Simulation summary

## Ni grain-boundary diffusion in fcc Rh along the Σ5 (210)[001] symmetric tilt boundary
RPBE results
remark: the same calculation in r2SCAN missed its lab check
energy change on segregation from the lowest-energy site in bulk Rh (negative if energetically favourable): -0.19 eV

## single Nb adatom on freestanding 1H-MoS2 monolayer with a vertical O_S + O_S substitutional pair
RPBE on r2SCAN+rVV10 geometries results
remark: not checked against measurements; a trap on the path costs more to leave
penetration barrier through the sheet from the landing site: 2.22 eV

## NbOI2-structured monolayer NbOBr2, at +2% strain along the halogen-bridged axis with the other axis held, uniform polarization reversal at fixed lattice
DFT-PBEsol results
remark: not checked against measurements
uniform polarization reversal barrier: 9.99 meV per 8-atom cell

## bare RuAl(110), Ru atom (bonded to 7 C, and to 2 Al and Ru of the surface) of intact adsorbed (2,4-dimethylpentadienyl)(ethylcyclopentadienyl)ruthenium, coverage 1.00 per nm²
PBEsol ΔSCF on r2SCAN+rVV10 geometries results
remark: not checked against measurements; partly dissociated, with a bond stretched by over 18%; less sure for a transition metal in a compound
core-level Ru 3d5/2 binding-energy shift (relative to Ru bonded to 10 C in gaseous Ru(EtCp)(dmpd), after adding the adsorbate-free surface's work function): -0.92 eV